Calculated properties

We ran HSE06 on m-phase Hf0.5Zr0.5O2 (P21/c) containing aluminum at 9.38% and phosphorus at 9.38% of all cations (stress-free, one quasi-random Hf13Zr13Al3P3O64 cell) (remark: not checked against measurements) and found that its calculated energy band gap (counting any defect levels) is 5.2 eV.

When wurtzite AlN co-doped with Mg (16.7% of cation sites) and Ta (8.33% of cation sites) ((0001) film at -2% biaxial strain, one quasi-random Al36Mg8Ta4N48 cell, uniform polarization reversal through the layered hexagonal structure) is calculated with HSE06 on r2SCAN+rVV10 geometries, the calculated energy band gap (at the transition state) is 1.5 eV.

We ran HSE06 on r2SCAN+rVV10 geometries on polar o-ZrO2 with 3.12% of the cations replaced by Ca and 1.56% of the O sites left vacant as compensation ((001) film at +3% biaxial strain, one quasi-random Zr31CaO63 cell) (remark: not checked against measurements) and found that its calculated energy band gap (counting any defect levels) is 5.0 eV.

We ran PBEsol on Ce:ZrO2, tetragonal P42/nmc, 6.25% cation-site substitution, dopants ordered into adjacent cation planes in turn perpendicular to the polar-phase c axis (stress-free, Zr30Ce2O64 cell) (remark: not checked against measurements) and found that its calculated energy band gap (counting any defect levels) is 2.4 eV.

When a bilayer of α-In2Se3 (fourfold side up) on α-In2Se3 (fourfold side down) in AbBcA BaCcB stacking (under a vertical pressure of 1 GPa, sites lettered from the bottom, anions in capitals) is calculated with HSE06 on r2SCAN+rVV10 geometries (remark: not checked against measurements; a layer's own planes slip at some shifts, so it may keep its form only by symmetry), the calculated energy band gap is 1.3 eV.

When zinc blende Al0.67Sc0.33N doped with 2.08% Lu on the cation sites (stress-free, one quasi-random Al31Sc16LuN48 cell) is calculated with HSE06 on r2SCAN+rVV10 geometries (remark: this method missed its lab check), the calculated energy band gap (counting any defect levels) is 4.0 eV.

We ran LDA on 5L MoSe2 (AbA/BcB/AbA/BcB/AbA) (sites lettered from the bottom, anions in capitals) (remark: not checked against measurements) and found that its calculated energy band gap is 0.8 eV.

We ran DD-PBE0 on r2SCAN+rVV10 geometries on rutile TiO2 with 1 Ba for Ti and 1 O vacancy in 8 formula units (lowest arrangement found, stress-free, space group Cm) (remark: not checked against measurements; the rutile cell is partly reconstructed) and found that its calculated energy band gap is 4.2 eV.

We ran HSE06 on r2SCAN+rVV10 geometries on Ge-doped monoclinic ZrO2 (P21/c) with 6.25% of cation sites substituted (clamped to the polar phase's (111) plane at -1% biaxial strain, in its own lowest orientation, one quasi-random Zr30Ge2O64 cell) (remark: not checked against measurements; the monoclinic phase is strongly distorted) and found that its calculated energy band gap (counting any defect levels) is 5.6 eV.

We ran HSE06 on r2SCAN+rVV10 geometries on wurtzite GaN with In on 8.33% of the cation sites (stress-free, one quasi-random Ga44In4N48 cell, lowest unconstrained path found for polarization reversal in 48 formula units) and found that its calculated energy band gap (at the transition state) is 2.8 eV.

We ran LDA on (Y, Ta)-codoped t-HfO2 (P42/nmc) with dopants on 3.12% and 3.12% of cation sites, respectively (stress-free, one quasi-random Hf30YTaO64 cell) (remark: not checked against measurements) and found that its calculated energy band gap (counting any defect levels) is 3.9 eV.

We ran HSE06 on r2SCAN+rVV10 geometries on antipolar Pbca-Hf0.5Zr0.5O2 with 12.5% of the host cations replaced by aluminum and 12.5% by tantalum (stress-free, one quasi-random Hf12Zr12Al4Ta4O64 cell) (remark: not checked against measurements) and found that its calculated energy band gap (counting any defect levels) is 5.0 eV.

When a rutile cell of 8 TiO2 formula units in which 4 Ga and 4 Sb occupy Ti sites (lowest arrangement found, stress-free, space group P-421m) is calculated with r2SCAN+rVV10 (remark: not checked against measurements), the calculated energy band gap is 1.9 eV.

When rutile TiO2 with 4 Sn for Ti in 8 formula units (one quasi-random cell, stress-free, space group Cm) is calculated with HSE06 on r2SCAN+rVV10 geometries (remark: not checked against measurements), the calculated energy band gap is 3.6 eV.

When polar orthorhombic (Pca21) Hf0.5Zr0.5O2 with Al on 6.25% of the cation sites, Gd on 6.25% of the cation sites and compensating vacancies on 3.12% of the O sites (stress-free, one quasi-random Hf14Zr14Al2Gd2O62 cell) is calculated with r²SCAN (remark: not checked against measurements; 4f levels left out), the calculated energy band gap (counting any defect levels) is 4.1 eV.

We ran LDA on zinc blende Ga0.75Sc0.25N doped with 16.7% Al on the cation sites (stress-free, one quasi-random Ga28Sc12Al8N48 cell) (remark: the same calculation in HSE06 missed its lab check) and found that its calculated energy band gap (counting any defect levels) is 2.8 eV.